Calculated properties

optB88-vdW run on SrMgAg5 (I-4m2, no. 119), -0.75% uniaxial strain parallel to [001] finished: N(E) within ~0.2 eV of E_F = 0.377 states/eV per atom
GGA-PBEsol run on Rb2InBi (Cmcm, no. 63) finished: N(E) within ~0.2 eV of E_F = 0.768 states/eV per atom, Voigt–Reuss–Hill shear modulus = 5.01 GPa, E_VRH = 13.25 GPa, ν (Hill average) = 0.321, polycrystalline longitudinal sound velocity = 1.931 km s⁻¹, polycrystalline shear wave velocity = 0.992 km s⁻¹
LDA run on TiPdGe (P63/mmc, no. 194) (remark: doubtful) finished: N(E) within ~0.2 eV of E_F = 0.790 states/eV per atom
r²SCAN run on Ti2WCu6 (P6/mmm, no. 191) finished: N(E) within ~0.2 eV of E_F = 0.358 states/eV per atom